{"compound": "dissociative ionization of gaseous TiCl4(NH3) by electron impact to give TiCl4 + NH3⁺ + 2 e⁻", "method": "PBE0-D3(BJ)//ωB97X-D3(BJ)", "remark": "not checked against measurements", "minimum energy thermochemically required for the reaction at 0 K [eV]": 10.69}
{"compound": "gas-phase dissociative ionization e⁻ + Rh(MeCp) → Rh⁺ + MeCp + 2 e⁻", "method": "PBE0-D3(BJ)//ωB97X-D3(BJ)", "remark": "not checked against measurements; an atom's spin-orbit lowering may be too small", "minimum energy thermochemically required for the reaction at 0 K [eV]": 10.50}
{"compound": "gas-phase electron-impact dissociative ionization e + PO2(OH) → PO(OH)⁺ + O + 2e", "method": "B2GP-PLYP-D3(BJ)//ωB97X-D3(BJ)", "remark": "not checked against measurements", "minimum energy thermochemically required for the reaction at 0 K [eV]": 15.81}
{"compound": "gas-phase ion-pair formation e⁻ + ZnCl2(SMe2) → ZnCl(SMe2)⁺ + Cl⁻ + e⁻", "method": "r2SCAN-D4//ωB97X-D3(BJ)", "remark": "not checked against measurements", "minimum energy thermochemically required for the reaction at 0 K [eV]": 7.02}
{"compound": "gas-phase dissociative electron attachment e⁻ + BMe(NMe2)2 → BMe(NMe2) + NMe2⁻", "method": "r2SCAN-D4//ωB97X-D3(BJ)", "remark": "not checked against measurements", "minimum energy thermochemically required for the reaction at 0 K [eV]": 3.84}
{"compound": "gas-phase dissociative ionization e⁻ + InMe(NH2) → In(NH2) + CH3⁺ + 2 e⁻", "method": "CCSD(T)//ωB97X-D3(BJ)", "remark": "not checked against measurements", "minimum energy thermochemically required for the reaction at 0 K [eV]": 10.54}
{"compound": "gas-phase electron-impact dissociative ionization e + CF3SO3H → CF2SO2OH⁺ + F + 2e", "system": "parent molecule: trifluoromethanesulfonic acid", "method": "CCSD(T)//ωB97X-D3(BJ)", "remark": "not checked against measurements", "minimum energy thermochemically required for the reaction at 0 K [eV]": 14.23}
{"compound": "the gas-phase ion-pair formation e⁻ + SnFCl3 → SnFCl2⁺ + Cl⁻ + e⁻", "method": "ωB97M-V//ωB97X-D3(BJ)", "remark": "not checked against measurements", "minimum energy thermochemically required for the reaction at 0 K [eV]": 9.03}
{"compound": "gas-phase dissociative electron attachment e⁻ + MeCH=NH → CH3CNH⁻ + H", "system": "parent molecule: ethanimine", "method": "CCSD(T)//ωB97X-D3(BJ)", "remark": "not checked against measurements", "minimum energy thermochemically required for the reaction at 0 K [eV]": 3.56}
{"compound": "e + P(SH)2 → SH + P(SH)+ + 2e (dissociative ionization, gas phase)", "method": "ωB97M-V//ωB97X-D3(BJ)", "remark": "not checked against measurements", "minimum energy thermochemically required for the reaction at 0 K [eV]": 10.97}
{"compound": "gas-phase dissociative ionization e⁻ + HtBu-amd → tBu-amd⁺ (rearranged) + H + 2 e⁻", "system": "parent molecule: N,N'-di-tert-butylacetamidine", "method": "ωB97M-V//ωB97X-D3(BJ)", "minimum energy thermochemically required for the reaction at 0 K [eV]": 9.33}
{"compound": "gas-phase dissociative electron attachment e⁻ + HfCp(OH)2 → HfCp(OH)⁻ + OH", "method": "ωB97M-V//ωB97X-D3(BJ)", "remark": "not checked against measurements", "minimum energy thermochemically required for the reaction at 0 K [eV]": 5.25}
{"compound": "gas-phase dissociative ionization e⁻ + SiMe2(NH2)2 → SiMe2(NH2) + NH2⁺ + 2 e⁻", "method": "B2GP-PLYP-D3(BJ)//ωB97X-D3(BJ)", "remark": "not checked against measurements", "minimum energy thermochemically required for the reaction at 0 K [eV]": 15.70}
{"compound": "gas-phase dissociative ionization e⁻ + SiMe2Br2 → SiMeBr2⁺ + CH3 + 2 e⁻", "method": "PBE0-D3(BJ)//ωB97X-D3(BJ)", "remark": "not checked against measurements", "minimum energy thermochemically required for the reaction at 0 K [eV]": 10.95}
{"compound": "the gas-phase dissociative ionization e⁻ + HfCp2Me → HfCp2 + CH3⁺ + 2 e⁻", "method": "ωB97M-V//ωB97X-D3(BJ)", "remark": "not checked against measurements; a ground state's spin is unsure", "minimum energy thermochemically required for the reaction at 0 K [eV]": 13.04}
{"compound": "e + Pt(CO)2(PF3) → CO + Pt(CO)(PF3)+ + 2e (dissociative ionization, gas phase)", "method": "B2GP-PLYP-D3(BJ)//ωB97X-D3(BJ)", "remark": "not checked against measurements", "minimum energy thermochemically required for the reaction at 0 K [eV]": 10.02}
{"compound": "gas-phase dissociative electron attachment e⁻ + 1,2,4,5-C6H2F4 → C6H2F3⁻ (SMILES Fc1[c]cc(F)c(F)c1) + F", "system": "parent molecule: 1,2,4,5-tetrafluorobenzene", "method": "r2SCAN-D4//ωB97X-D3(BJ)", "remark": "not checked against measurements", "minimum energy thermochemically required for the reaction at 0 K [eV]": 3.24}
{"compound": "gas-phase electron-impact dissociative ionization e + SnH2(C2H4) → SnH(C2H4)⁺ + H + 2e", "method": "B2GP-PLYP-D3(BJ)//ωB97X-D3(BJ)", "remark": "not checked against measurements", "minimum energy thermochemically required for the reaction at 0 K [eV]": 9.05}
{"compound": "gas-phase ion-pair formation e⁻ + BH2(iPr) → BH(iPr)⁺ (rearranged) + H⁻ + e⁻", "method": "PBE0-D3(BJ)//ωB97X-D3(BJ)", "remark": "not checked against measurements", "minimum energy thermochemically required for the reaction at 0 K [eV]": 10.30}
{"compound": "the gas-phase dissociative electron attachment e⁻ + RhOCl2 → RhOCl⁻ + Cl", "method": "r2SCAN-D4//ωB97X-D3(BJ)", "remark": "not checked against measurements", "minimum energy thermochemically required for the reaction at 0 K [eV]": 0.43}
{"compound": "gas-phase dissociative ionization e⁻ + Mo(MeCp) → Mo + MeCp⁺ + 2 e⁻", "method": "B2GP-PLYP-D3(BJ)//ωB97X-D3(BJ)", "remark": "not checked against measurements; a ground state's spin is unsure", "minimum energy thermochemically required for the reaction at 0 K [eV]": 10.25}
{"compound": "electron-induced loss of a singly charged chlorine cation from gas-phase BCl(NH2) leaving neutral B(NH2) and 2 free electrons", "method": "r2SCAN-D4//ωB97X-D3(BJ)", "remark": "not checked against measurements", "minimum energy thermochemically required for the reaction at 0 K [eV]": 17.18}
{"compound": "gas-phase DEA reaction CaBr2 + e⁻ → CaBr⁻ + Br", "method": "r2SCAN-D4//ωB97X-D3(BJ)", "remark": "not checked against measurements", "minimum energy thermochemically required for the reaction at 0 K [eV]": 3.35}
{"compound": "OH⁻ formation via the gas-phase ion-pair process Si(OH) + e → OH⁻ + Si⁺ + e", "method": "r2SCAN-D4//ωB97X-D3(BJ)", "remark": "not checked against measurements", "minimum energy thermochemically required for the reaction at 0 K [eV]": 11.66}